Relaxed structures from a DFT study of these cases:
- an O vacancy with added F near the interface of amorphous La2O3 on amorphous SiO2
- an O vacancy near the interface of amorphous La2O3 on amorphous SiO2

They can include metastable forms and reference structures, such as a clean host or a free molecule. Learned potentials proposed many of the starting structures, and made any amorphous part.

A periodic cell (FLa36O123Si35, net moment 1 μB), relaxed in r2SCAN:
195
Lattice="11 0 0 0 11 0 0 0 26.0342" pbc="T T T"
Si 1.36 3.894 0.041
La 4.868 10.429 0.102
O 5.72 8.08 0.256
O 0.949 8.179 0.361
La 1.324 0.88 0.474
O 7.399 10.831 0.578
La 8.701 2.982 0.736
O 9.968 0.418 0.813
O 2.721 3.346 0.811
O 0.106 3.316 0.886
La 10.325 6.415 0.873
O 2.978 10.461 1.119
La 2.821 6.967 1.374
O 6.128 3.22 1.502
O 8.759 4.971 2.143
La 7.257 8.923 2.4
O 5.361 10.509 2.437
O 9.52 8.243 2.532
O 0.908 6.044 2.565
O 8.627 2.044 2.813
La 6.45 5.261 2.775
O 1.317 1.022 2.927
O 4.091 5.651 2.916
La 10.055 0.061 3.294
La 2.67 3.734 3.319
La 6.387 1.449 3.412
O 2.754 8.248 3.37
La 3.065 10.601 3.516
O 6.4 7.455 3.992
O 4.143 2.213 4.057
La 9.628 3.89 4.171
La 0.226 7.57 4.151
O 7.909 10.265 4.256
O 7.007 4.027 4.559
O 0.475 9.858 4.784
O 0.959 3.593 4.9
La 4.027 7.074 4.934
O 10.036 1.63 5.068
O 3.52 4.851 5.585
O 10.063 5.784 5.578
O 6.311 1.346 5.761
La 1.143 1.48 5.907
O 1.827 7.316 6.022
La 7.396 8.619 5.996
O 2.994 10.778 6.033
La 5.298 3.427 6.114
La 8.444 1.086 6.592
La 1.372 5.12 6.727
O 5.249 8.211 6.817
La 1.35 9.366 7.023
O 10.614 0.018 7.589
O 8.678 3.199 7.599
O 7.357 10.304 7.634
La 8.739 5.672 7.652
O 8.903 7.978 7.668
La 4.874 10.586 7.677
O 1.37 2.828 7.819
O 6.159 4.994 7.985
O 4.998 2.056 8.275
O 10.862 5.346 8.616
O 2.848 9.734 8.656
O 2.898 5.524 8.812
La 4.848 6.878 8.988
La 9.315 9.805 9.106
La 6.931 3.08 9.243
La 3.142 3.065 9.34
La 10.477 3.072 9.37
O 5.265 9.192 9.795
O 8.847 1.325 9.878
O 8.383 4.815 9.95
La 1.22 6.237 10.389
O 0.175 8.602 10.514
O 1.288 3.823 10.729
O 2.643 1.282 10.865
La 2.877 9.87 10.877
O 6.178 6.616 11.137
O 3.252 7.354 11.156
O 8.563 9.862 11.416
O 4.306 3.844 11.501
O 6.689 2.504 11.632
La 6.408 8.902 11.683
F 9.603 3.369 11.776
La 8.095 5.37 12.048
La 8.661 1.171 12.112
Si 5.489 3.223 12.44
O 4.854 10.582 12.424
La 2.058 2.646 12.553
O 10.728 6.3 12.605
La 10.321 8.782 12.654
La 4.314 6.137 12.766
O 0.095 1.521 13.1
O 1.58 9.76 13.07
O 6.115 4.482 13.239
O 1.999 5.068 13.26
O 4.686 2.125 13.385
O 8.227 7.588 13.356
Si 4.776 0.514 13.713
Si 0.604 5.656 13.807
O 5.711 7.738 13.895
O 9.54 10.739 14.013
O 3.362 0.264 14.485
Si 10.648 0.799 14.485
Si 2.09 10.235 14.513
O 6.128 0.336 14.624
O 10.707 4.525 14.608
Si 7.168 7.748 14.584
Si 9.471 3.479 14.808
O 0.953 6.857 14.911
O 0.903 0.086 15.264
O 2.561 8.912 15.346
O 10.002 2.051 15.385
O 3.54 6.377 15.416
O 7.411 9.146 15.389
O 8.268 4.087 15.718
O 7.437 6.588 15.7
Si 2.244 7.386 15.733
Si 6.735 10.51 15.892
O 5.641 4.769 16.193
Si 7.23 5.155 16.382
Si 4.229 5.431 16.598
O 7.83 0.389 16.704
O 3.1 4.32 16.947
O 5.48 10.212 16.874
O 2.09 7.352 17.349
O 0.97 2.895 17.735
O 4.474 6.414 17.862
Si 8.293 1.148 18.047
O 7.604 5.172 17.971
O 9.902 1.328 18.147
O 7.578 2.596 18.163
Si 2.38 3.549 18.176
Si 3.33 7.441 18.409
Si 5.2 9.882 18.424
O 3.92 8.92 18.526
O 3.414 2.395 18.62
Si 10.763 2.553 18.77
O 9.766 3.833 18.914
Si 8.143 3.942 18.881
O 6.534 9.168 19.05
O 4.848 0.247 19.224
O 7.852 0.365 19.379
O 1.964 4.553 19.388
Si 3.777 1.316 19.767
O 2.855 6.953 19.847
Si 7.598 9.923 20.022
O 2.442 0.537 20.246
O 0.39 2.184 20.226
O 9.041 9.214 20.253
O 7.607 4.05 20.397
Si 2.511 5.542 20.545
O 4.413 2.17 20.993
Si 1.12 1.001 21.076
O 3.852 4.827 21.088
O 0.318 8.201 21.232
O 0.057 10.799 21.152
Si 10.257 9.415 21.334
O 6.805 10.126 21.406
O 1.491 5.932 21.752
Si 4.401 3.531 21.865
Si 7.455 3.804 21.981
Si 1.331 7.481 22.279
O 2.853 8.096 22.264
O 5.882 3.857 22.378
O 1.655 1.516 22.514
O 8.021 2.347 22.452
O 8.166 4.997 22.784
O 9.549 9.439 22.776
Si 6.295 10.082 22.906
O 4.744 9.684 23.116
O 3.498 3.32 23.193
Si 3.865 8.361 23.478
O 6.382 0.547 23.582
O 7.168 9.014 23.745
Si 2.46 2.168 23.768
O 4.897 7.174 23.823
O 0.821 7.762 23.783
Si 7.571 1.642 23.858
Si 8.753 8.703 23.949
O 9.01 7.128 23.988
Si 8.332 5.667 24.246
O 8.806 0.841 24.558
O 1.351 2.959 24.67
O 3.373 1.31 24.789
O 0.959 10.331 24.76
O 7.01 2.725 24.88
O 3.043 8.66 24.858
O 6.894 5.953 24.973
Si 1.335 8.818 24.979
O 9.243 4.878 25.267
Si 5.544 6.809 25.297
O 9.168 9.295 25.392
La 4.877 3.458 25.7
O 1.387 5.467 25.873
Si 8.834 10.829 25.881
O 4.584 5.742 26.03

A periodic cell (FLa36O123Si35, charge +1), relaxed in HSE06:
195
Lattice="11 0 0 0 11 0 0 0 26.0342" pbc="T T T"
Si 1.342 3.884 0.059
La 4.897 10.418 0.102
O 5.691 8.093 0.273
O 0.965 8.167 0.346
La 1.335 0.881 0.465
O 7.415 10.803 0.618
O 9.979 0.405 0.84
La 8.7 2.994 0.758
O 2.707 3.358 0.838
O 0.094 3.267 0.879
La 10.315 6.44 0.886
O 3.009 10.488 1.109
La 2.799 6.955 1.363
O 6.098 3.255 1.553
O 8.775 4.953 2.179
O 9.511 8.226 2.549
La 7.267 8.958 2.47
O 5.374 10.537 2.467
O 0.897 6.076 2.575
O 8.608 2.039 2.847
La 6.476 5.275 2.816
O 4.107 5.679 2.929
O 1.329 0.98 2.957
La 10.074 0.062 3.287
La 2.736 3.79 3.31
La 6.363 1.492 3.407
O 2.729 8.242 3.36
La 3.084 10.545 3.465
O 6.385 7.472 4.025
O 4.165 2.298 4.134
La 9.647 3.882 4.167
La 0.215 7.563 4.163
O 7.954 10.233 4.344
O 7.024 4.075 4.603
O 0.461 9.841 4.792
O 1.016 3.636 4.864
La 4.008 7.092 4.926
O 10.117 1.637 5.054
O 3.577 4.907 5.633
O 10.043 5.745 5.622
O 6.345 1.383 5.752
La 1.244 1.517 5.758
O 3.044 10.742 5.971
La 5.332 3.43 6.128
O 1.799 7.327 6.056
La 7.34 8.539 6.052
La 8.469 0.969 6.485
La 1.423 5.113 6.73
O 5.201 8.16 6.857
La 1.367 9.429 6.98
O 8.711 3.058 7.618
O 7.34 10.278 7.638
O 10.533 10.898 7.634
O 1.444 2.755 7.747
La 8.801 5.554 7.667
La 4.845 10.584 7.659
O 8.72 7.832 7.769
O 6.278 4.945 8.099
O 4.992 2.029 8.286
O 10.894 5.233 8.591
O 2.791 9.955 8.661
O 2.908 5.433 8.845
La 4.851 6.787 8.973
La 9.267 9.683 9.099
La 10.546 2.883 9.236
La 6.993 2.966 9.24
La 3.148 2.979 9.351
O 5.156 9.145 9.814
O 8.906 1.313 10.007
O 8.611 4.458 10.19
La 1.169 6.116 10.397
O 0.013 8.416 10.497
O 1.175 3.713 10.747
O 2.657 1.251 10.909
La 2.939 9.859 10.853
O 6.182 6.585 11.067
O 3.202 7.289 11.175
O 8.478 9.8 11.403
O 4.212 3.819 11.513
O 6.584 2.416 11.594
La 6.351 8.854 11.668
La 7.966 5.455 12.024
La 8.506 1.017 12.116
Si 5.425 3.191 12.405
O 4.923 10.596 12.419
La 2.023 2.591 12.555
La 10.304 8.711 12.624
O 10.696 6.23 12.651
La 4.233 6.094 12.777
O 10.914 1.623 12.988
O 1.539 9.768 13.008
O 6.068 4.467 13.158
O 1.974 5.02 13.283
O 4.646 2.124 13.397
F 8.841 3.407 13.387
O 8.206 7.597 13.355
Si 4.779 0.518 13.71
Si 0.601 5.634 13.849
O 5.704 7.675 13.854
O 9.547 10.707 13.945
O 3.355 0.222 14.429
Si 10.592 0.836 14.377
Si 2.05 10.25 14.447
Si 7.142 7.752 14.581
O 6.108 0.373 14.652
O 10.734 4.515 14.699
Si 9.493 3.53 14.896
O 0.943 6.85 14.92
O 0.902 0.21 15.123
O 9.9 2.04 15.307
O 2.461 8.942 15.322
O 3.517 6.412 15.419
O 7.348 9.166 15.356
O 8.25 4.126 15.703
O 7.439 6.614 15.71
Si 2.217 7.413 15.744
Si 6.708 10.529 15.911
O 5.633 4.817 16.189
Si 7.218 5.189 16.403
Si 4.214 5.467 16.603
O 7.822 0.393 16.709
O 5.468 10.226 16.899
O 3.1 4.349 16.956
O 2.083 7.398 17.355
O 0.967 2.921 17.737
O 4.465 6.456 17.854
Si 8.296 1.159 18.047
O 7.602 5.176 17.982
O 9.904 1.355 18.123
O 7.584 2.609 18.169
Si 2.381 3.564 18.18
Si 3.321 7.473 18.418
O 3.914 8.946 18.55
Si 5.194 9.904 18.453
O 3.409 2.402 18.604
Si 10.764 2.567 18.772
O 9.768 3.847 18.907
Si 8.148 3.948 18.898
O 6.529 9.191 19.07
O 4.845 0.271 19.241
O 7.869 0.374 19.376
O 1.975 4.556 19.4
Si 3.771 1.342 19.769
O 2.845 6.962 19.843
Si 7.608 9.94 20.029
O 0.378 2.191 20.226
O 2.439 0.568 20.254
O 9.05 9.232 20.253
O 7.636 4.053 20.419
Si 2.509 5.556 20.55
O 4.401 2.21 20.983
Si 1.117 1.021 21.087
O 3.849 4.857 21.107
O 0.332 8.225 21.223
O 0.061 10.816 21.169
Si 10.265 9.43 21.333
O 6.826 10.157 21.415
O 1.487 5.953 21.749
Si 4.402 3.558 21.868
Si 7.461 3.822 22.003
Si 1.341 7.503 22.268
O 2.865 8.108 22.256
O 5.885 3.875 22.372
O 1.656 1.542 22.522
O 8.016 2.372 22.503
O 8.16 5.014 22.815
O 9.556 9.435 22.772
Si 6.31 10.092 22.909
O 4.759 9.695 23.11
O 3.512 3.333 23.202
Si 3.873 8.378 23.468
O 6.396 0.544 23.61
O 7.179 9.019 23.741
Si 2.469 2.189 23.773
O 4.899 7.194 23.828
O 0.835 7.787 23.771
Si 7.56 1.658 23.898
Si 8.761 8.712 23.949
O 9.014 7.138 24.02
Si 8.319 5.688 24.274
O 8.797 0.878 24.616
O 1.361 2.974 24.68
O 3.375 1.34 24.804
O 3.051 8.684 24.845
O 0.968 10.34 24.79
O 6.978 2.718 24.932
O 6.883 5.983 24.995
Si 1.349 8.826 24.973
O 9.209 4.901 25.315
Si 5.527 6.829 25.304
O 9.179 9.316 25.384
La 4.861 3.479 25.727
O 1.349 5.457 25.919
Si 8.84 10.831 25.905
O 4.56 5.756 26.018

A periodic cell (FLa36O123Si35, net moment 1 μB), relaxed in HSE06:
195
Lattice="11 0 0 0 11 0 0 0 26.0342" pbc="T T T"
Si 1.359 3.88 0.064
La 4.885 10.428 0.111
O 5.693 8.097 0.261
O 0.974 8.165 0.334
La 1.325 0.874 0.479
O 7.402 10.814 0.588
O 9.964 0.416 0.836
La 8.701 3.002 0.767
O 0.1 3.262 0.864
O 2.716 3.348 0.851
La 10.324 6.438 0.9
O 2.997 10.475 1.114
La 2.808 6.974 1.386
O 6.127 3.276 1.539
O 8.789 4.955 2.186
O 9.497 8.207 2.534
La 7.259 8.969 2.47
O 5.369 10.556 2.453
O 0.909 6.096 2.582
O 8.607 2.049 2.842
La 6.481 5.301 2.814
O 1.3 0.954 2.937
O 4.111 5.683 2.924
La 10.061 0.071 3.301
La 2.722 3.796 3.345
La 6.361 1.509 3.416
O 2.763 8.266 3.371
La 3.087 10.582 3.485
O 6.384 7.483 4.02
O 4.144 2.265 4.093
La 9.616 3.89 4.21
La 0.184 7.556 4.189
O 7.93 10.242 4.323
O 7.008 4.087 4.582
O 0.406 9.82 4.815
O 0.989 3.624 4.889
La 4.005 7.101 4.939
O 10.082 1.639 5.059
O 3.555 4.893 5.603
O 10.036 5.773 5.619
O 6.35 1.422 5.737
La 1.19 1.512 5.835
O 2.996 10.758 5.978
O 1.799 7.329 6.053
La 7.339 8.576 6.061
La 5.331 3.462 6.152
La 8.453 1.016 6.527
La 1.407 5.119 6.75
O 5.192 8.204 6.84
La 1.35 9.419 7.004
O 8.694 3.112 7.59
O 7.326 10.308 7.636
O 10.56 10.973 7.622
La 8.775 5.609 7.723
La 4.832 10.586 7.688
O 1.4 2.783 7.774
O 8.753 7.898 7.758
O 6.245 4.977 8.044
O 4.977 2.062 8.262
O 10.892 5.287 8.601
O 2.78 9.966 8.662
O 2.9 5.437 8.828
La 4.834 6.809 9.012
La 9.285 9.746 9.117
La 10.501 2.947 9.277
La 6.974 3.009 9.258
La 3.125 2.975 9.366
O 5.16 9.177 9.797
O 8.86 1.375 9.995
O 8.542 4.579 10.09
La 1.189 6.155 10.41
O 0.057 8.499 10.463
O 1.153 3.742 10.742
O 2.641 1.268 10.918
La 2.914 9.875 10.87
O 6.15 6.595 11.084
O 3.223 7.305 11.101
O 8.488 9.811 11.376
O 6.476 2.35 11.539
O 4.173 3.827 11.498
La 6.372 8.862 11.656
La 8.052 5.376 12.119
La 8.497 1.12 12.173
Si 5.377 3.168 12.381
O 4.885 10.568 12.436
La 1.975 2.636 12.565
O 10.715 6.302 12.639
La 10.283 8.761 12.604
La 4.281 6.108 12.732
F 8.937 3.345 12.752
O 0.027 1.452 12.954
O 1.568 9.688 13.03
O 6.045 4.432 13.13
O 2.009 5.109 13.185
O 4.588 2.114 13.388
O 8.207 7.603 13.358
Si 4.743 0.51 13.712
Si 0.625 5.648 13.805
O 5.699 7.706 13.848
O 9.501 10.701 13.957
Si 10.601 0.791 14.372
O 3.335 0.202 14.46
O 10.82 4.431 14.538
Si 2.05 10.198 14.468
O 6.088 0.39 14.646
Si 7.137 7.768 14.572
O 0.959 6.802 14.951
O 0.868 0.1 15.156
O 9.925 2.023 15.238
O 2.499 8.896 15.343
O 7.346 9.182 15.349
O 3.546 6.367 15.42
Si 9.814 3.616 15.535
O 8.249 4.172 15.454
O 7.4 6.638 15.714
Si 2.245 7.366 15.748
Si 6.712 10.546 15.892
O 5.668 4.769 16.173
Si 7.263 5.157 16.311
Si 4.258 5.425 16.592
O 7.835 0.393 16.699
O 5.48 10.245 16.896
O 3.143 4.306 16.962
O 2.121 7.346 17.364
O 1.018 2.87 17.764
O 7.705 5.136 17.887
O 4.508 6.41 17.851
Si 8.326 1.145 18.035
O 9.935 1.334 18.128
O 7.63 2.601 18.154
Si 2.425 3.538 18.193
Si 3.368 7.431 18.41
Si 5.224 9.884 18.439
O 3.957 8.908 18.535
O 3.456 2.386 18.64
Si 10.798 2.54 18.788
Si 8.194 3.944 18.874
O 9.809 3.815 18.985
O 6.567 9.173 19.043
O 4.873 0.234 19.259
O 7.891 0.366 19.367
O 1.998 4.545 19.394
Si 3.81 1.311 19.791
O 2.902 6.938 19.847
Si 7.633 9.926 20.01
O 0.417 2.157 20.24
O 9.079 9.225 20.235
O 2.477 0.537 20.273
O 7.635 4.084 20.383
Si 2.538 5.538 20.548
O 4.444 2.17 21.009
Si 1.155 0.993 21.102
O 3.863 4.816 21.106
O 0.338 8.197 21.215
O 0.1 10.788 21.18
Si 10.283 9.412 21.328
O 6.845 10.126 21.394
O 1.518 5.944 21.746
Si 4.432 3.53 21.875
Si 7.485 3.843 21.974
O 2.873 8.12 22.242
Si 1.359 7.494 22.262
O 5.913 3.881 22.356
O 1.691 1.52 22.535
O 8.048 2.398 22.482
O 8.177 5.035 22.793
O 9.561 9.426 22.759
Si 6.322 10.103 22.887
O 4.769 9.709 23.083
O 3.551 3.308 23.214
Si 3.882 8.396 23.453
O 6.412 0.569 23.552
O 7.183 9.039 23.739
Si 2.498 2.172 23.788
O 4.904 7.209 23.813
O 0.851 7.781 23.762
Si 7.573 1.677 23.873
Si 8.763 8.721 23.946
O 9.012 7.148 24.018
Si 8.32 5.695 24.265
O 8.801 0.885 24.594
O 1.393 2.972 24.68
O 3.397 1.321 24.821
O 3.06 8.704 24.827
O 0.965 10.339 24.78
O 6.981 2.727 24.91
O 6.876 5.984 24.973
Si 1.356 8.829 24.965
O 9.207 4.909 25.308
Si 5.525 6.835 25.292
O 9.185 9.331 25.375
La 4.871 3.487 25.746
O 1.365 5.453 25.926
Si 8.833 10.845 25.892
O 4.554 5.765 26.003

A periodic cell (FLa36O123Si35, net moment 1 μB), relaxed in HSE06:
195
Lattice="11 0 0 0 11 0 0 0 26.0342" pbc="T T T"
Si 1.351 3.873 0.052
La 4.856 10.408 0.139
O 0.976 8.144 0.348
O 5.679 8.08 0.263
La 1.308 0.876 0.475
O 7.39 10.807 0.609
La 8.686 2.993 0.759
O 2.702 3.337 0.846
O 9.958 0.39 0.853
O 0.087 3.265 0.852
La 10.322 6.409 0.895
O 2.963 10.477 1.13
La 2.809 6.923 1.38
O 6.14 3.24 1.531
O 8.772 4.938 2.175
La 7.263 8.914 2.425
O 9.496 8.15 2.516
O 5.342 10.511 2.458
O 0.912 6.043 2.579
O 8.621 2.046 2.837
La 6.473 5.257 2.818
O 1.307 1.008 2.937
O 4.103 5.636 2.922
La 10.058 0.088 3.321
La 6.386 1.431 3.413
La 2.693 3.744 3.351
O 2.759 8.225 3.361
La 3.02 10.554 3.502
O 6.379 7.461 4.006
O 4.216 2.3 4.084
La 9.614 3.877 4.196
La 0.211 7.551 4.15
O 7.918 10.226 4.242
O 7.054 4.105 4.615
O 0.503 9.829 4.739
O 0.974 3.581 4.917
La 4.01 7.059 4.926
O 10.034 1.627 5.099
O 3.518 4.86 5.596
O 10.087 5.768 5.592
O 6.382 1.388 5.734
La 1.138 1.499 5.918
O 1.81 7.311 6.021
La 7.317 8.64 6.014
O 2.994 10.809 6.007
La 5.314 3.432 6.096
La 8.455 1.08 6.64
La 1.369 5.124 6.732
O 5.177 8.229 6.827
La 1.383 9.386 6.977
O 10.58 10.888 7.542
O 8.649 3.19 7.619
La 8.738 5.657 7.636
O 7.308 10.318 7.641
O 8.756 7.937 7.675
La 4.839 10.599 7.699
O 1.327 2.815 7.835
O 6.155 5.008 7.999
O 4.978 2.084 8.246
O 10.859 5.361 8.611
O 2.802 9.862 8.664
O 2.897 5.518 8.814
La 4.84 6.853 8.988
La 9.299 9.741 9.084
La 6.908 3.106 9.225
La 3.111 3.046 9.334
La 10.45 3.122 9.397
O 8.891 1.314 9.85
O 5.197 9.204 9.816
O 8.38 4.815 9.942
La 1.22 6.237 10.389
O 0.074 8.524 10.477
O 1.279 3.821 10.73
O 2.678 1.293 10.879
La 2.932 9.893 10.872
O 6.166 6.62 11.12
O 3.241 7.337 11.152
O 8.526 9.847 11.379
O 4.301 3.839 11.482
O 6.66 2.458 11.587
La 6.401 8.89 11.672
F 9.554 3.373 11.776
La 8.079 5.382 12.029
La 8.653 1.157 12.053
Si 5.484 3.202 12.404
O 4.886 10.572 12.439
La 2.062 2.652 12.546
O 10.752 6.306 12.616
La 10.301 8.771 12.613
La 4.317 6.121 12.744
O 1.562 9.742 13.027
O 0.102 1.536 13.062
O 6.13 4.461 13.182
O 2.012 5.061 13.267
O 8.229 7.585 13.345
O 4.681 2.122 13.369
Si 4.766 0.516 13.714
Si 0.621 5.653 13.815
O 5.724 7.707 13.87
O 9.536 10.751 13.935
O 3.327 0.263 14.435
Si 10.637 0.805 14.429
Si 2.064 10.224 14.469
O 10.721 4.521 14.606
Si 7.172 7.747 14.573
O 6.083 0.354 14.666
Si 9.474 3.493 14.792
O 0.966 6.837 14.93
O 0.876 0.072 15.214
O 9.985 2.046 15.335
O 2.548 8.911 15.307
O 3.553 6.384 15.42
O 7.391 9.162 15.355
O 8.282 4.106 15.712
O 7.453 6.606 15.705
Si 2.255 7.39 15.73
Si 6.725 10.515 15.901
O 5.663 4.794 16.197
Si 7.253 5.172 16.388
Si 4.245 5.444 16.601
O 7.83 0.395 16.697
O 5.498 10.193 16.905
O 3.128 4.325 16.957
O 2.111 7.382 17.345
O 0.994 2.891 17.735
O 4.485 6.428 17.86
Si 8.31 1.152 18.035
O 7.631 5.173 17.975
O 9.918 1.335 18.129
O 7.603 2.601 18.172
Si 2.403 3.544 18.176
Si 3.341 7.448 18.412
Si 5.215 9.877 18.453
O 3.432 2.385 18.609
O 3.934 8.92 18.556
Si 10.783 2.549 18.763
O 9.796 3.834 18.901
Si 8.176 3.945 18.885
O 6.544 9.164 19.083
O 4.86 0.246 19.239
O 7.875 0.358 19.359
O 1.986 4.538 19.393
Si 3.79 1.32 19.768
O 2.856 6.942 19.838
Si 7.62 9.931 20.028
O 0.396 2.174 20.222
O 2.456 0.549 20.252
O 9.062 9.226 20.257
O 7.669 4.051 20.409
Si 2.515 5.538 20.546
O 4.421 2.185 20.983
Si 1.136 1.007 21.084
O 3.847 4.831 21.11
O 0.33 8.208 21.229
O 0.08 10.802 21.17
Si 10.273 9.422 21.34
O 6.84 10.163 21.411
O 1.492 5.94 21.743
Si 4.418 3.536 21.866
Si 7.481 3.817 21.99
O 2.863 8.102 22.248
O 5.903 3.872 22.344
Si 1.344 7.488 22.27
O 1.676 1.526 22.518
O 8.031 2.367 22.495
O 8.172 5.013 22.803
O 9.562 9.441 22.777
Si 6.311 10.093 22.901
O 4.759 9.691 23.081
O 3.543 3.3 23.206
Si 3.873 8.382 23.459
O 6.396 0.547 23.595
O 7.176 9.015 23.729
Si 2.486 2.167 23.777
O 4.892 7.192 23.817
O 0.844 7.769 23.773
Si 7.56 1.658 23.89
Si 8.758 8.713 23.947
O 9.019 7.14 23.999
Si 8.323 5.691 24.262
O 8.791 0.877 24.618
O 1.38 2.966 24.669
O 3.378 1.312 24.812
O 3.054 8.695 24.834
O 0.95 10.321 24.793
O 6.972 2.727 24.908
O 6.886 5.994 24.974
Si 1.349 8.813 24.979
O 9.208 4.902 25.304
Si 5.523 6.819 25.291
O 9.158 9.313 25.387
La 4.861 3.455 25.756
O 1.369 5.444 25.907
Si 8.821 10.83 25.91
O 4.565 5.737 26.001

A periodic cell (FLa36O123Si35, charge -1), relaxed in HSE06:
195
Lattice="11 0 0 0 11 0 0 0 26.0342" pbc="T T T"
Si 1.357 3.877 0.069
La 4.868 10.44 0.117
O 5.666 8.105 0.255
O 0.984 8.166 0.333
La 1.304 0.873 0.497
O 7.388 10.81 0.586
La 8.7 3.012 0.779
O 9.956 0.389 0.857
O 0.096 3.255 0.863
O 2.707 3.329 0.855
La 10.328 6.445 0.919
O 2.984 10.493 1.123
La 2.815 6.979 1.413
O 6.126 3.276 1.537
O 8.796 4.949 2.195
La 7.24 8.955 2.443
O 5.361 10.558 2.438
O 9.477 8.172 2.519
O 0.919 6.115 2.588
O 8.618 2.058 2.837
La 6.481 5.312 2.803
O 4.108 5.664 2.92
O 1.279 0.945 2.952
La 10.036 0.073 3.338
La 6.378 1.497 3.425
La 2.716 3.768 3.372
O 2.825 8.284 3.376
La 3.103 10.615 3.502
O 6.378 7.479 4.001
O 4.121 2.184 4.055
La 9.59 3.881 4.243
La 0.153 7.542 4.211
O 7.894 10.232 4.266
O 7 4.12 4.573
O 0.356 9.796 4.835
O 0.961 3.601 4.892
La 4.016 7.091 4.949
O 10.021 1.631 5.106
O 3.53 4.856 5.569
O 10.055 5.785 5.605
O 6.428 1.483 5.712
La 1.158 1.476 5.871
O 1.804 7.309 6.023
La 7.368 8.611 6.032
O 2.957 10.757 6.014
La 5.345 3.488 6.165
La 8.452 1.084 6.661
La 1.399 5.11 6.742
O 5.218 8.228 6.822
La 1.341 9.375 7.025
O 10.655 0.053 7.631
O 8.714 3.218 7.619
O 7.309 10.299 7.605
La 8.767 5.68 7.74
O 8.876 7.981 7.68
La 4.848 10.537 7.741
O 1.458 2.796 7.758
O 6.157 4.983 7.96
O 5.062 2.055 8.266
O 10.872 5.261 8.618
O 2.818 9.768 8.662
O 2.903 5.486 8.796
La 4.825 6.85 9.053
La 9.326 9.796 9.132
La 10.56 2.934 9.254
La 3.189 3.019 9.339
La 6.975 3.095 9.279
O 8.831 1.296 9.798
O 5.216 9.196 9.808
O 8.26 4.906 9.995
La 1.213 6.15 10.42
O 0.086 8.579 10.469
O 1.327 3.763 10.661
O 2.664 1.254 10.843
La 2.89 9.852 10.883
O 6.066 6.65 11.148
O 3.198 7.312 11.106
O 8.536 9.854 11.385
F 9.711 3.322 11.495
O 4.305 3.813 11.47
O 6.699 2.51 11.631
La 6.417 8.882 11.696
La 8.714 1.232 12.096
La 8.158 5.266 12.143
Si 5.478 3.209 12.429
O 4.852 10.542 12.429
La 2.031 2.643 12.52
O 10.71 6.294 12.592
La 10.283 8.77 12.619
La 4.316 6.131 12.747
O 0.126 1.471 13.041
O 1.56 9.704 13.031
O 6.057 4.484 13.223
O 1.973 5.069 13.18
O 4.673 2.095 13.355
O 8.21 7.564 13.354
Si 4.745 0.49 13.703
Si 0.572 5.606 13.795
O 5.708 7.731 13.892
O 9.529 10.747 13.934
O 3.312 0.241 14.436
Si 10.624 0.812 14.45
O 10.7 4.471 14.55
Si 2.049 10.199 14.472
Si 9.331 3.44 14.588
Si 7.16 7.733 14.589
O 6.062 0.315 14.653
O 0.958 6.806 14.9
O 0.861 0.037 15.219
O 9.998 2.058 15.31
O 2.54 8.882 15.306
O 3.543 6.353 15.411
O 7.399 9.148 15.376
O 7.43 6.592 15.716
Si 2.238 7.356 15.709
O 8.324 4.095 15.776
Si 6.726 10.507 15.893
O 5.668 4.772 16.211
Si 7.276 5.138 16.389
Si 4.257 5.43 16.595
O 7.822 0.413 16.671
O 5.513 10.194 16.921
O 3.134 4.32 16.969
O 2.096 7.356 17.329
O 0.995 2.89 17.743
O 4.483 6.433 17.846
Si 8.304 1.162 18.01
O 7.601 5.182 18.001
O 9.91 1.338 18.127
O 7.587 2.598 18.199
Si 2.402 3.539 18.177
Si 3.33 7.442 18.388
O 3.915 8.92 18.538
Si 5.205 9.868 18.459
O 3.429 2.374 18.612
Si 10.771 2.557 18.753
O 9.786 3.837 18.916
Si 8.165 3.952 18.886
O 6.517 9.144 19.118
O 4.849 0.233 19.257
O 7.869 0.335 19.317
O 1.993 4.525 19.406
Si 3.786 1.317 19.775
O 2.852 6.942 19.822
Si 7.616 9.93 20.019
O 0.385 2.177 20.218
O 2.451 0.553 20.269
O 9.058 9.22 20.254
O 7.667 4.057 20.422
Si 2.522 5.542 20.54
O 4.419 2.191 20.986
Si 1.124 1.019 21.084
O 3.859 4.845 21.111
O 0.331 8.213 21.218
O 0.074 10.806 21.168
Si 10.271 9.425 21.331
O 6.87 10.206 21.415
O 1.502 5.949 21.741
Si 4.415 3.543 21.867
Si 7.476 3.822 21.997
O 2.869 8.117 22.23
Si 1.351 7.499 22.257
O 5.898 3.871 22.359
O 1.657 1.541 22.523
O 8.027 2.373 22.507
O 8.165 5.013 22.822
O 9.566 9.443 22.771
Si 6.321 10.111 22.895
O 4.769 9.702 23.051
O 3.529 3.313 23.2
Si 3.877 8.4 23.441
O 6.395 0.554 23.612
O 7.179 9.025 23.72
Si 2.477 2.178 23.778
O 4.891 7.209 23.81
O 0.853 7.786 23.76
Si 7.561 1.667 23.904
Si 8.76 8.719 23.941
O 9.017 7.147 23.989
Si 8.319 5.703 24.275
O 8.8 0.883 24.613
O 1.381 2.98 24.678
O 3.378 1.321 24.803
O 3.058 8.728 24.811
O 0.949 10.342 24.784
O 6.974 2.73 24.927
O 6.881 6.016 24.981
Si 1.355 8.835 24.964
O 9.204 4.926 25.324
Si 5.513 6.84 25.289
O 9.165 9.319 25.378
La 4.855 3.479 25.764
O 1.371 5.449 25.938
Si 8.825 10.835 25.905
O 4.553 5.761 25.998
